First-principles data

| crystal | system | theory | remark | infrared intensity per cell for polarization perpendicular to the surface [km/mol] |
|---|---|---|---|---|
| amorphous SiO2 with 4.1 OH per nm² | band of the O-H stretch of hydrogen-bonded OH bonded to Si (the lower in wavenumber of 2 such; one mode per cell) at the reacting site before the step O-H* + O-Hf(OH)3* → (O)2Hf(OH)2* + H2O (earlier: HfCl4 binds at O-H and loses Cl as HCl, then H2O replaces the grafted group's Cl with OH, releasing HCl (three times)), 1.5 nm² cell | r²SCAN+rVV10 | not checked against measurements; one small patch, and a learned potential made the glass | 520 |